Computed values

HSE06 ΔSCF predicts that an O atom (bonded to 2 Si at 1.61 Å with an angle of 140°; 3.6 Å from the defect's centre; 3.0 Å into the amorphous SiO2 from the interface) at a Si dangling bond (backed by three Si, a centre of the Pb family) with added SH (charge 0; 0.3 Å into the amorphous SiO2 from the interface) in a stack of Si(001) with an overlayer of SiO<sub>2</sub> (model 3) (remark: atoms' shifts narrowly missed their lab check; one small model of the interface) has an O 1s binding energy shift relative to the average inside the defect-free amorphous SiO<sub>2</sub> of -0.35 eV.